Computed values

When TaNb2C3 (space group P63/mmc) (no spin) is calculated with r2SCAN, the ΔE_f is -0.66 eV/atom. When TaSnAlO6 (space group P312) is calculated with r2SCAN+rVV10, the ΔE_f is -2.74 eV/atom. We ran r2SCAN+U on ScFeZn4O7 (space group P63/mmc) and found that its ΔE_f is -2.11 eV/atom. We ran r2SCAN on PbPdSe (space group P213) and found that its ΔE_f is -0.44 eV/atom. We ran r2SCAN+U on NiSr3O4 (space group Immm) and found that its ΔE_f is -2.52 eV/atom. When MnRuO7S (space group P-1) is calculated with HSE06+D3, the ΔE_f is -1.29 eV/atom. We ran r2SCAN on SrInO4N (space group P21/c) and found that its ΔE_f is -1.66 eV/atom. When Sc2MgO4 (space group P4122) is calculated with r2SCAN+U, the ΔE_f is -3.59 eV/atom. We ran r2SCAN on CuBa4N3 (space group P2/m) and found that its ΔE_f is -0.53 eV/atom. When Fe2CuCsSe3S (space group Imm2) is calculated with r2SCAN, the ΔE_f is -0.65 eV/atom. When ScSiBi4 (space group Cmcm) is calculated with r2SCAN+rVV10, the ΔE_f is -0.16 eV/atom. When Sc2TiSi (space group Pbcm) is calculated with r2SCAN, the ΔE_f is -0.54 eV/atom. When Ga3Br5 (space group P4/mmm) is calculated with r2SCAN+rVV10, the ΔE_f is -0.56 eV/atom. When Al3NiGe3 (space group R-3m) is calculated with r2SCAN, the ΔE_f is -0.16 eV/atom. We ran r2SCAN on V9TlSn2 (space group P-3c1) and found that its ΔE_f is -0.04 eV/atom. When Hf3B (space group P-6m2) is calculated with r2SCAN, the ΔE_f is -0.40 eV/atom. When Co3CuO4 (space group I4/mmm) is calculated with r2SCAN+U, the ΔE_f is -1.07 eV/atom. We ran r2SCAN on Sr2MnOS3 (space group Cmc21) and found that its ΔE_f is -1.71 eV/atom. When CaAs2 (space group P21/m) is calculated with r2SCAN, the ΔE_f is -0.86 eV/atom. When Cu5Zr3 (space group P4/mmm) is calculated with r2SCAN, the ΔE_f is -0.12 eV/atom. We ran r2SCAN on Cr5LiAs6 (space group Pnnm) and found that its ΔE_f is -0.41 eV/atom. When Ta4Ge (space group C2) is calculated with r2SCAN, the ΔE_f is -0.15 eV/atom. When La4AsO2 (space group C2/m) is calculated with r2SCAN+rVV10, the ΔE_f is -2.26 eV/atom. We ran r2SCAN+rVV10 on titanium tritelluride (space group P21/m) (spin-unpolarized) and found that its ΔE_f is -0.58 eV/atom. We ran r2SCAN on ZnAu6Mn (space group P6/mmm) and found that its ΔE_f is -0.05 eV/atom. We ran r2SCAN on ZrVGe2 (space group P21/m) and found that its ΔE_f is -0.47 eV/atom. When InGeSi (space group P2/m) is calculated with r2SCAN, the ΔE_f is 0.03 eV/atom. We ran r2SCAN on lanthanum antimonide (space group I41md) and found that its ΔE_f is -1.28 eV/atom. As measured, LaSb (NaCl type, Fm-3m) has a formation enthalpy of -70.8 kcal/mol. We ran r2SCAN on Rh3CoFe4 (space group Im-3m) and found that its ΔE_f is -0.21 eV/atom. We ran r2SCAN on BeY2Si2 (space group P4/mbm) and found that its ΔE_f is -0.56 eV/atom. When SnAlCa (space group P63/mmc) is calculated with r2SCAN, the ΔE_f is -0.49 eV/atom. When molybdenum diphosphide (space group Pnnm) is calculated with r2SCAN+rVV10, the ΔE_f is -0.24 eV/atom.